First-principles data

Pd₆InGe (palladium indium germanide) (space group Fmmm, no. 69) by DFT (PBEsol) => density of states N(E) averaged over approximately E_F ± 0.2 eV 0.471 states/eV per atom
HfTa₄C₃N (space group Cm, no. 8), uniaxially strained by +1% along [100] by LDA (VWN) => density of states N(E) averaged over approximately E_F ± 0.2 eV 0.438 states/eV per atom
Ta₇In intermetallic (space group Cmmm, no. 65) by HSE06 hybrid DFT => density of states N(E) averaged over approximately E_F ± 0.2 eV 0.581 states/eV per atom
CuSbTe (space group Pmn2₁, no. 31) by DFT-LDA => density of states N(E) averaged over approximately E_F ± 0.2 eV 0.382 states/eV per atom
Ru₃Ga intermetallic (space group Fm3̄m, no. 225), in the Co₃Ga lattice by LAK => density of states N(E) averaged over approximately E_F ± 0.2 eV 0.978 states/eV per atom, average v_F 2.412 10⁵ m/s
LuPt₂Al intermetallic (space group Fm3̄m, no. 225) by BEEF-vdW => density of states N(E) averaged over approximately E_F ± 0.2 eV 0.440 states/eV per atom, average v_F 8.112 10⁵ m/s
K₂NaSmCl₆ (potassium sodium samarium chloride) (space group Fm3̄m, no. 225) by DFT (PBEsol) => density of states N(E) averaged over approximately E_F ± 0.2 eV 1.111 states/eV per atom, electron spin polarization in an energy window around E_F 100 %, maximum spin magnetic moment on a single atom 5.040 μB
Ti2Rh2CoCuAl2 (space group P-4m2) by r2SCAN meta-GGA => density of states N(E) averaged over approximately E_F ± 0.2 eV 0.530 states/eV per atom, electron spin polarization in an energy window around E_F 33.65 %, isotropic shear modulus μ (Hill approximation) 81.55 GPa, E_VRH 213.0 GPa, C11 310.6 GPa, C12 91.32 GPa